First-principles data

Calculations on Zn on Y's site in pyrochlore Y2Ge2O7 [Fd-3m] with the study of a defect (r²SCAN, against HSE06's band edges, with one trapped carrier's self-interaction removed) yield a defect's formation energy in mid-gap, under the growth that favours it of 0.25 eV.